Computed values

zinc-blende gallium monophosphide, Cd_{Ga}-Zn_{Ga} associate, charge -1, spin 1/2, about Cs symmetry, nucleus: P with 4 Ga at 2.36 to 2.37 Å, 7.55 Å from the atom with the most spin by PBEsol on HSE06 geometries (remark: the isotropic part lacks core polarization; in a test radical the isotropic part was over 25% off the all-electron value) → isotropic ³¹P hyperfine coupling a 11.8 MHz, axial ³¹P hyperfine coupling b (A∥ = a + 2b) 11.0 MHz
ZB indium monophosphide, S_{P}-V_{P} associate, charge +1, spin 1/2, about C1 symmetry, nucleus: P with 4 In at 2.55 to 2.57 Å, 2.57 Å from the atom with the most spin by DFT-HSE06 (remark: this charge is never the stable one; the isotropic part lacks core polarization) → isotropic ³¹P hyperfine coupling a 115 MHz, axial ³¹P hyperfine coupling b (A∥ = a + 2b) 17.8 MHz